We ran RPBE ΔSCF on r2SCAN+rVV10 geometries on a surface Ru atom (bonded to H, O and 9 Ru; 1.1 Å below the adsorbate-free surface's top heavy atom; one of 2 alike) beside reacted SiH2(NHtBu)2 (split into C8H20N2Si (on O and Ru) and 2 × H (on Ru)) on (2×2)-O/Ru(0001) (0.25 ML, hcp hollow) (coverage 0.57 per nm²) (remark: its lab check passed, but had no case like this; other products may be lower) and found that its Ru 3d5/2 core-level binding energy relative to E_F (calibrated against one experimental peak) is 279.95 eV and its Ru 3d5/2 relative binding energy (substrate line set to zero) is -0.05 eV.